Q: What does r2SCAN give for a pair made of oxygen-site sulfur and silicon-site carbon in alpha-quartz silica (charge 0, C1 symmetry, local vibrational mode: the 3rd highest of 3, in a phonon gap) (remark: its lab check passed, but had no case like this; may lie within the host's longitudinal optical band)?
A: The harmonic wavenumber is 896 cm-1.

Q: What does r²SCAN+rVV10 give for the band of the C-C stretch of CH3 bonded to C (mixed with the wag of CH2 bonded to C and Si; one mode per cell) at the reacting site after the step Si-H* + Si(nPr)Cl3 → Si-Si(nPr)Cl2* + HCl on H/Si(100)-(2×1) at 1 ML coverage (one H on each dimerized Si) (1.2 nm² surface cell) (remark: the product may have lower forms)?
A: The harmonic wavenumber is 1042 cm-1 and the harmonic wavenumber with D in place of H is 857 cm-1.

Task: estimate the PBEsol at r²SCAN's lattice result for a vacancy of O next to interstitial H in monoclinic HfO2 (P21/c) (charge +1, at a 3-fold site of O, C1 symmetry, local vibrational mode: the highest of 2) (remark: the H fills the vacancy).
Answer: harmonic wavenumber 1320 cm-1